PBE0-D3(BJ) on r²SCAN+rVV10 geometries run on a-SrTiO3, reaction Sr-O + H2O → Sr-OH + H-O of one molecule with one Sr-O bond, typical-bond average, N = 3 (remark: the same calculation in r2SCAN+rVV10 missed its lab check on reaction energies; a learned potential made the glass; the search is unsure in glasses with a metal; at some sites the attacked bond doesn't fully break) finished: reaction energy (from the free gas and the empty glass, negative if favourable) = -0.09 eV
optB88-vdW//rev-vdW-DF2 run on dissociation of SiH3N(C(CH3)(NCH3))(CH3)* into Me-amd* and SiH3* on Si-terminated NiSi2(111), Me-amd: N,N'-dimethylacetamidinate (remark: not checked against measurements) finished: reaction energy (each species adsorbed separately) = -0.78 eV
optB88-vdW//r²SCAN+rVV10 run on amorphous SiO2 with 4.1×10¹⁴ OH/cm², reaction PH3 → PH2* + H* (with the H going to the surface's O, opening one of the surface's Si-O bonds), lateral cell area: 1.45 nm² (remark: not checked against measurements; one patch of a glass that a learned potential made; the slab has a lower form) finished: reaction energy (from the separated reactants to the adsorbed products) = 0.64 eV
r²SCAN+rVV10 run on clean (110) facet of Mo, reaction MoO2Cl2 → MoO2Cl* + Cl* at a full inhibitor layer of butanoic acid (bound by nPrCOOH → C4H7O* + O* + ½ H2; 3.9 per nm²), less one molecule per cell,, lateral cell area: 1.54 nm² (remark: not checked against measurements) finished: reaction energy (from the separated reactants to the adsorbed products) = -2.38 eV
rev-vdW-DF2//r²SCAN+rVV10 run on hydroxylated HfO2 (monoclinic) (001), 7.6 bridging OH/nm^2, reaction O-H* + O-Hf(C5H5)(NMe2)2* → (O)2Hf(C5H5)(NMe2)* + HNMe2 (later ligand exchange; following O-H* + HfCp(NMe2)3 → O-Hf(C5H5)(NMe2)2* + HNMe2; the grafted Hf is bonded to two O and one OH of the surface), 1.06 nm² slab cell (remark: not checked against measurements) finished: reaction energy (to the separated products) = 0.00 eV, reaction energy (to the separated products, at the best site found) = -0.11 eV, reaction energy (to the adsorbed products, before desorption) = -1.19 eV, desorption energy of the gaseous product = 1.19 eV
HSE06-D3(BJ)//r²SCAN+rVV10 run on Cu2O(100) with bridging OH at an areal density of 5.6/nm², standing in for copper's native oxide, reaction RuCp2 → C10H9Ru* + H* (by C-H scission, and then H2O leaves to the gas, taking the surface's OH with it; RuCp2 = bis(cyclopentadienyl)ruthenium), lateral cell area: 1.43 nm² (remark: not checked against measurements; the gaseous product is hardly bound there) finished: reaction energy (from the separated reactants to the adsorbed products) = 0.30 eV
r²SCAN+rVV10 run on Si(100)-(2×1):OH,H (one pair per dimer, OH confined to one side of the dimer row), reaction O-H* + Ru(EtCp)2 → O-Ru(EtCp)* + EtCpH (Ru(EtCp)2 = bis(ethylcyclopentadienyl)ruthenium) at a full inhibitor layer of (dimethylamino)trimethylsilane (bound by SiMe3(NMe2) + H* → SiC3H9* + C2H7N; 3.4 per nm²), less one molecule per cell,, lateral cell area: 1.18 nm² (remark: not checked against measurements; the separated products may be too high) finished: reaction energy (from the separated reactants to the separated products) = 2.13 eV
r²SCAN+rVV10//rev-vdW-DF2 run on CH3CH* → CH2CH* + H* on Ru(10-15) (remark: not checked against measurements) finished: reaction energy (each species adsorbed separately) = -0.50 eV